AlGa$_{3}$BAs$_{5}$(010) (Cm, monoclinic), 7.7 Å thick by sX-LDA -> ionization potential 5.57 eV
Sr2NbO4 (I4/mmm), (100) surface, 4.0 Å film by TASK -> density of states within about 0.2 eV of the Fermi level 0.376 states/eV per atom
ilmenite zinc metastannate, $\mathrm{Co_{Zn}}$, with 25% cobalt by TASK -> net spin moment of the cell 3.001 μB, largest spin moment on one atom 2.743 μB
In2AlGa3N2As4 (P1) by GGA-PBEsol -> mean distance from Ga to its nearest neighbour 2.060 Å
GaNiZr(10-10) (P-62m, hexagonal), 5.9 Å thick by GGA-PBEsol -> work function 3.81 eV
AgMgBa(100) (P4/nmm, tetragonal), 7.0 Å thick by HSE12s -> work function 2.74 eV
RhSn2 (I4/mcm) by HSE -> density of states within about 0.4 eV of the Fermi level 0.319 states/eV per atom
GaIn$_{2}$P$_{2}$As(010) (Cm, monoclinic), 10.2 Å thick by GGA-PBEsol -> calculated smallest direct gap 1.094 eV
SnGe$_{10}$Si (P3m1, trigonal), neutral $\mathrm{V_{Ge}}$ (site 9 of 10), periodic cell with 48 atoms by DFT-LDA -> calculated gap between filled and empty levels 0.000 eV
Ru5Co (P-3m1), Ag substituting for Ru (site 5 of 5), 10% Ag by HSE (remark: doubtful: the run may have ended in a false, metastable or unconverged electronic or spin state) -> spin polarisation near the Fermi level -6.13 %, net spin moment of the cell 4.199 μB
Co$_{6}$Ir$_{6}$Mo$_{3}$Nb (Imm2, orthorhombic) by PET-OMat-S (machine-learned potential) -> volume 13.5 Å³ per atom
Co3NiSiGe (Pmn21), neutral Si vacancy, 24-atom cell by HSE -> density of states within about 0.4 eV of the Fermi level 0.216 states/eV per atom, spin polarisation near the Fermi level 2.39 %, net spin moment of the cell 19.4 μB, largest spin moment on one atom 1.921 μB
Zn$_{3}$LaMg$_{2}$ (P6/mmm, hexagonal), $\mathrm{Ni_{Zn}}$, substituted fraction x = 1/18 by DFT-LDA (remark: doubtful: it includes the strain energy of another functional's geometry) -> substitution energy 0.38 eV
GaCd$_{2}$LiS$_{4}$ (I-42m, tetragonal), neutral $\mathrm{V_{Li}}$, periodic cell with 32 atoms by GAM -> calculated widest gap near the Fermi level 1.984 eV, calculated gap between filled and empty levels 0.000 eV
In$_{2}$Sc$_{2}$S(11-20) (R-3m, rhombohedral), 7.0 Å thick by EV93 -> work function 2.94 eV
In$_{3}$Cu$_{8}$Ag (Cm, monoclinic), neutral $\mathrm{V_{In}}$ (next to 1 Ag, 12 Cu and 3 In), 36-atom supercell, referenced to the pure elements by PET-OMat-S (machine-learned potential) -> defect formation energy 1.19 eV
MoCs$_{2}$OBr$_{5}$(100) (I4mm, tetragonal), 11.2 Å thick by HSE -> net moment 0.11 μB per atom
tantalum disilicide (P3$_{2}$12, trigonal), $\mathrm{Co_{Si}}$, substituted fraction x = 1/18 by HSE -> density of states within about 0.4 eV of the Fermi level 0.225 states/eV per atom, spin polarisation near the Fermi level -2.46 %, net spin moment of the cell 1.907 μB, largest spin moment on one atom 1.872 μB
Mn2CoGa (F-43m), Ge substituting for Ga, 1 in 8 by r2SCAN+rVV10 -> density of states within about 0.4 eV of the Fermi level 0.358 states/eV per atom, spin polarisation near the Fermi level 18.22 %, net spin moment of the cell 65.01 μB, largest spin moment on one atom 3.609 μB
ordered Ga$_{0.2}$Al$_{0.8}$As$_{0.6}$Sb$_{0.4}$(100) (I-4m2, tetragonal), 4.2 Å thick by r2SCAN+D3(BJ)-ATM+SOC (remark: doubtful: it includes the strain energy of another functional's geometry) -> surface energy 0.68 J/m²
CrSc$_{2}$H$_{6}$(111) (Fm-3m, cubic), 3.7 Å thick by GGA-PBEsol -> electron affinity 2.39 eV
W7Mo5 (C2/m), (100) surface, 13.3 Å film by GGA-PBEsol -> density of states within about 0.2 eV of the Fermi level 0.677 states/eV per atom
InY$_{2}$P(11-20) (R-3m, rhombohedral), 3.9 Å thick by HISS (remark: doubtful: it includes the strain energy of another functional's geometry) -> surface energy 1.18 J/m²
TaSe2 (P-6m2) by r2SCAN+D3(BJ) -> lattice constant a 3.449 Å, lattice constant c 25.65 Å, density 8.521 g/cm³, mean distance to the nearest neighbour 2.591 Å, mean spacing of the layers 6.412 Å [experimental value: a = 3.43, c = 25.55 Å (4H(a)), density = 8.665 g/cm³ (4Ha)]
Mo$_{4}$TaTi(010) (Cmmm, orthorhombic), 19.1 Å thick by PET-OMat-S (machine-learned potential) -> surface energy 3.57 J/m²
Pt$_{2}$HfScSr(100) (I-4m2, tetragonal), 6.8 Å thick by rev-vdW-DF2 -> work function 3.60 eV
Y8Ru (P-62m) by HSEsol -> density of states within about 0.4 eV of the Fermi level 0.969 states/eV per atom
ordered Cd$_{0.25}$Hg$_{0.75}$Se$_{0.5}$Te$_{0.5}$ (R3m, rhombohedral) by MACE-MPA-0 (machine-learned potential) -> energy of formation -0.29 eV per atom
In$_{2}$AcRbBr$_{6}$ (R3, rhombohedral), $\mathrm{Zn_{In}}$ (site 1 of 2), substituted fraction x = 1/6 by B3PW91 (remark: doubtful) -> calculated widest gap near the Fermi level 1.520 eV
TaW5Mo (Fmm2), (010) surface, 11.2 Å film by r2SCAN+SOC (remark: doubtful: it includes the strain energy of another functional's geometry) -> surface energy 3.34 J/m²
MoW$_{2}$Ta$_{2}$S$_{10}$, atomically thin sheet by HSE -> electron affinity 5.59 eV
ZnIrLa (P31m, trigonal), $\mathrm{Al_{Zn}}$, substituted fraction x = 1/9 by PET-OMat-S (machine-learned potential) -> substitution energy -0.75 eV